First-principles data

crystal & symmetry & case & method & surface energy [J/m2] \\
\hline
orthorhombic ordered W$_{0.5}$Mo$_{0.5}$GeSi & Amm2, no. 38 & (010) slab, 6.9 Å slab & GGA-PBEsol & 2.19 \\
SrCaTe4 & P4/nbm & (100) surface, 13.7 Å film & GGA-PBEsol & 0.46 \\